DFT results

With HSE06 hybrid DFT, we obtain for monoclinic As₂CsI₂Rb₇ (Pm) (remark: doubtful: it includes the strain energy of another functional's geometry) a mixing enthalpy with respect to R3̄m Cs₄AsI and R3̄m Rb₄AsI of 6.159 meV atom⁻¹.